Computed values

Within r²SCAN molecular dynamics, the recoil ejection of Hf(OH) from the surface of amorphous HfO2 with 6.7 OH per nm² (kick along the outward normal to the group Hf(OH) as a whole, which has 5 Hf-O bonds to the surface and whose Hf lies 3.64 Å below the highest atom, 1.19 nm² cell at 0 K, one trajectory after a recoil of 21.96 eV) (remark: may be off, as the trajectory didn't conserve energy well; a learned potential made the glass) is found to have a gain in potential energy (at 259.5 fs) of 14.18 eV.
A palladium dopant on a magnesium site in MgO (neutral charge state, spin moment 2 μ_B, defect density 1×10²⁰ cm⁻³) was studied in PBEsol (partly with r²SCAN force constants) + T-matrix and Boltzmann transport (remark: the same calculation in r2SCAN missed its lab check; leaves out scattering by the defect's spin or reorientation), where its lattice thermal conductivity at 300 K (free paths limited by boundaries to 20 nm) equals 17.3 W/(m K), its lattice thermal conductivity at 300 K (free paths limited by boundaries to 100 nm) equals 26.3 W/(m K) and its lattice thermal conductivity at 300 K (free paths limited by boundaries to 1000 nm) equals 33.8 W/(m K).
Within r²SCAN+rVV10, the reaction CoCp(CO)2 → Co(C5H5)(CO)* + CO* (dissociative adsorption) on unpassivated Cu(100) surface (lateral cell area of 1.01 nm²) (remark: a structure isn't fully relaxed) is found to have a Bader charge of the reacting Co atom at the transition state of 0.53 e and a Bader charge of the reacting C atom at the transition state of 0.80 e.
Within r²SCAN+rVV10, NH2 on β-Si3N4(0001) with 6.0 H atoms bonded to surface Si and 6.0 NH groups per nm² (molecular adsorption, coverage 0.67 nm⁻²) (remark: not checked against measurements; at best metastable, as a reacted form is lower in r2SCAN+rVV10) is found to have an adsorption energy (negative if bound) of -0.31 eV.
A chlorine dopant on an oxygen site complexed with a carbon dopant on an oxygen site in corundum (Al2O3) (charge 0, spin 1/2, about C1 symmetry, nucleus: O with 4 Al at 1.86 to 1.96 Å, 2.69 Å from the atom with the most spin) was studied in HSE, where its isotropic ¹⁷O hyperfine coupling a equals -32.2 MHz, its axial ¹⁷O hyperfine coupling b (A∥ = a + 2b) equals -5.67 MHz, its quadrupole coupling eQVzz/h of ¹⁷O equals 2.26 MHz, its field-gradient asymmetry η equals 0.34, its net spin on the atom (in its Voronoi cell) equals 0.040 electrons and its net s spin on the atom (in its PAW sphere) equals 0.004 electrons.
one Br atom on free-standing graphene with a six-atom hole (one ring) whose 6 rim atoms each carry one H was studied in RPBE-D3(0) on r²SCAN+rVV10 geometries (remark: r2SCAN+rVV10 missed the one such barrier measured; the atom probably desorbs more easily than it passes; partly strain, at r2SCAN+rVV10's lattice constant), where its barrier to pass through the sheet from where it lands equals 2.25 eV.
the reaction of the F⁻ anion with AlCl2(H2O)–NHAl(OH)2(H2O) (model compound for AlN) that cleaves the Al–N linkage in water (3 extra explicit H2O, [etchant] = 1 M, incoming ligand coordinates to the metal first) was studied in ωB97M-V/SMD//B3LYP-D4 (remark: this method missed its lab check; the change with temperature is unreliable; the metal has fewer neighbors than in many solids, so may react far more easily than its film; the metal may hold too few waters; ωB97M-V's barriers on metals are below measured ones; forms with a further bridge, which can be much lower, were left out), where its Gibbs energy barrier at 80 °C (largest rise from the reactants or any minimum reached first) equals 57.6 kJ/mol and its log10 of the Eyring rate per bond in s⁻¹ (80 °C, 1 mol/L of etchant) equals 4.4.
An O atom (bonded to 3 In and 1 Zn; to 3 In and 1 Ga without the defect; 2.69 Å from the defect) at an O vacancy holding one H (charge +1; as H on metal; the missing O was bonded to 1 In, 2 Ga and 1 Zn; nearest metals Ga at 1.8 Å, Zn at 1.8 Å, In at 2.2 Å, Ga at 2.9 Å and In at 3.7 Å) in amorphous indium gallium zinc oxide with an atomic ratio of In:Ga:Zn = 2:1:1 was studied in HSE06 on r²SCAN geometries (remark: such values missed their lab check; a learned potential made the glass), where its quadrupole coupling C_Q of ¹⁷O equals 2.97 MHz.
An N atom (bonded to 1 Ge at 1.81 Å and 3 Ga at 1.98 to 2.13 Å; bonded to the added Ge; 1.5 Å into the GaN from the interface at the Ga face (0001) of GaN) at a Ga dangling bond (backed by three N) with Ge in place of the Ga (charge +2; 1.3 Å into the GaN from the interface at the Ga face (0001) of GaN) in a stack of (0001) GaN capped with Al2SiO5 was studied in r²SCAN ΔSCF on HSE06 geometries (remark: atoms' shifts narrowly missed their lab check; one small model of the interface), where its core-level N 1s binding-energy shift (relative to the same atom without the defect) equals 1.98 eV.
the reactant complex of the gas-phase protolysis Ta(CH3)2(NH2)Cl2 + NH3 → Ta(CH3)(NH2)2Cl2 + CH4 (singlet) was studied in ωB97X-D3(BJ), where its H-C distance (bond that the reaction forms) equals 2.61 Å and its H-C Mayer bond order (bond that the reaction forms) equals 0.00.
Within HSE06 on r²SCAN geometries, a Ga atom (bonded to 5 O at 1.86 to 2.25 Å) in amorphous indium gallium zinc oxide with an atomic ratio of In:Ga:Zn = 2:1:3 (quenched, defect-free, sample ID 4) (remark: such values missed their lab check; a learned potential made the glass) is found to have a quadrupole coupling C_Q of ⁷¹Ga of -12.4 MHz.
Within rev-vdW-DF2 with HSE06 band edges, nitrogen in an interstitial position in ordered inverse spinel Zn2SnO4 (#91) (Δμ_i = 0 for all elements, relative to the elemental phases) (remark: a lower state may be missing; not checked against measurements) is found to have a formation energy with Fermi level in mid gap of 3.80 eV and a most stable charge with Fermi level in mid gap of 1 e.
A palladium dopant on a hafnium site in HfZrO4 (#4) (atomically ordered alloy) was studied in r²SCAN with HSE06 band edges (remark: a further charge may be stable), where its highest stable charge equals 1 e and its lowest stable charge equals -4 e.
The reaction O-AlMeCl* + OH → O-AlMe(OH)* + Cl (ligand's substitution by a radical; following O-H* + AlMe2Cl → O-AlMeCl* + CH4; the grafted Al is bonded to one O and one OH of the surface) on hydroxylated (101) surface of α-cristobalite SiO2, 4.9 OH nm⁻², all single silanols (lateral cell area of 1.63 nm²) was studied in r²SCAN+rVV10 (remark: not checked against measurements), where its reaction energy (from the separated reactants to the separated products) equals -0.51 eV, its reaction energy (from the separated reactants to the adsorbed products, before desorption) equals -1.05 eV and its desorption energy of the gaseous product equals 0.55 eV.
INT3 of OH⁻ attack on the Si-O bond of the Si(OH)2F-OSiH3 cluster model of SiO2 in aqueous solution (6 further explicit waters, etchant at 1 mol/L, associative path; at this point: adduct) was studied in ωB97M-V/SMD//B3LYP-D4, where its Si-O Wiberg bond order (bond to the leaving group) equals 0.52, its intrinsic atomic orbital charge on the central Si equals 1.90 e and its intrinsic atomic orbital charge on the leaving O equals -1.02 e.
Ti interstitial in hydrogenated amorphous silicon carbonitride (a-SiCN:H, 39 at.% H) (q = +3, midgap Fermi level, mean over the most stable site in each supercell) was studied in DD-PBE0 on r²SCAN geometries (remark: not checked against measurements; the glass is a bond-switching model; the glass settled further in some cells), where its solution energy (against a free Ti atom) equals -0.33 eV.
Within RPBE//rev-vdW-DF2, the reaction RhCl(CO)2* → Rh(CO)2* + Cl* on Rh(100) (remark: it probably has a faster way to split) is found to have an activation barrier from the adsorbed reactant of 0.14 eV and an energy of the transition state relative to the gas-phase reactant of -2.30 eV.
The band of the bend of GeH bonded to Ge and two Si (2 modes per cell) at the reacting site after the step SiHCl3(g) → SiCl3* + H* (at the two atoms of one dimer (bare Ge and bare Ge)) on (2×1) reconstruction of clean Si(001) (A_cell = 2.4 nm²) was studied in r²SCAN+rVV10 (remark: the product may have lower forms), where its harmonic wavenumber of the band's lowest mode equals 550 cm-1 and its harmonic wavenumber of the band's highest mode equals 564 cm-1.
Within r²SCAN+rVV10//rev-vdW-DF2, Ru(cymene)(chd) adsorbed on Ru(10-15) precovered with 5.9 O per nm² (1.69 nm² cell, chd: 1,3-cyclohexadiene, cymene: p-cymene) (remark: the same calculation in rev-vdW-DF2 missed its lab check on clean surfaces; the layer rearranges into a higher form than its reference, and a lower one may exist; an adsorbate's ring lies on the surface, and has nearly left its metal; an adsorbed state may be short-lived; it may split as it lands; the search may have missed a lower arrangement of the layer) is found to have an adsorption energy (negative if bound) of -3.75 eV and a change in adsorption energy from the clean surface (positive if weaker) of 2.64 eV.
Within rev-vdW-DF2, the CH3CCH–H bond-breaking step CH3CHCH* → CH3CCH* + H* on Al-terminated D023-ZrAl3(110) (remark: this method missed its lab check) is found to have an activation barrier from the adsorbed reactant of 0.95 eV.
The reaction W(CO)6 → W(CO)5* + CO* (dissociative adsorption) on unpassivated Nb(110) surface (lateral cell area of 1.23 nm²) was studied in r²SCAN+rVV10, where its zero-point correction to the adsorption energy before reaction equals -0.09 eV.
A surface Zr atom (bonded to 6 O, and to O of the adsorbate; 1.1 Å below the adsorbate-free surface's top heavy atom) beside intact adsorbed SiMe3(OMe) on clean monoclinic ZrO2(-111) surface (adsorption density 0.75 nm⁻²) was studied in r²SCAN ΔSCF on r²SCAN+rVV10 geometries (remark: its lab check passed, but had no case like this; at best metastable, as a reacted form is lower; less sure for a transition metal in a compound), where its core-level Zr 3d5/2 binding-energy shift (relative to the substrate's own line) equals 0.28 eV, its initial-state part of the Zr 3d5/2 shift (relative to the substrate's own line) equals 0.26 eV and its final-state (screening) part of the Zr 3d5/2 shift (relative to the substrate's own line) equals 0.02 eV.
Within RPBE//rev-vdW-DF2, the reaction MoCp2Cl2(g) + 4 Zn(C2H5)2(g) → Mo(s) + 2 Zn(C2H5)Cl(g) + 2 Zn(g) + 2 CpH(g) + 6 C2H4(g) + 2 H2(g) (remark: this method missed its lab check, putting depositions too far uphill) is found to have an electronic reaction energy of 3.66 eV, a reaction free energy with each gas at 1 bar (200 °C) of -3.01 eV, a reaction free energy with each gas at 1 bar (300 °C) of -4.24 eV and a reaction free energy with each gas at 1 bar (400 °C) of -5.45 eV.
Cl_i defect in amorphous In-Ga-Zn oxide, cation ratio In:Ga:Zn = 1:1:4 (site mean) was studied in HSE (remark: a learned potential made the glass; not checked against measurements; a lower hop is often missed; one hop doesn't show how mobile it is), where its lowest single-hop barrier (charge -1, Cl moves to another place) equals 1.54 eV.